First-principles data

PdAg5 (Cmmm), (010) surface, 12.0 Å film
functional: r²SCAN
work function φ: 4.30 eV

La2CoPd3Ge4 (P4mm), Y substituting for La (18-fold site), 1 in 8
functional: HSE
substitutional energy: 0.11 eV

Ag3MnF7, (010) film, about 11 Å thick (on the ordered crystal's own axes)
functional: vdW-DF2
EA: 5.53 eV

Ta4GeS7 (R3m), far pair
functional: r²SCAN+rVV10
lattice constant a: 6.610 Å
c-axis length: 35.96 Å
closest separation of the Ge atom pair: 4.320 Å

NbV2W3Mo6 (Cmmm), (010) surface, 14.0 Å film
functional: r²SCAN+SOC
remark: doubtful: it includes the strain energy of another functional's geometry
surface formation energy: 3.74 J/m²

MgTi2O4 (Fd-3m), Ni substituting for Ti, 12.5% Ni
functional: DFT-LDA
D(E) averaged from about 0.4 eV below to about 0.4 eV above EF: 0.615 states/eV per atom
spin polarization near EF: -12.40 %
net magnetic moment of the simulation cell (spin only): 1.487 Bohr magnetons
largest single-site spin moment (m_max): 1.280 Bohr magnetons

MoPt2Si3 (Pmc2_1, orthorhombic)
functional: HSE
D(E) averaged from about 0.4 eV below to about 0.4 eV above EF: 0.158 states/eV per atom

NbRuAu (Cmcm)
functional: GGA-PBEsol
remark: without LO-TO splitting
highest Γ-point phonon frequency: 226 cm-1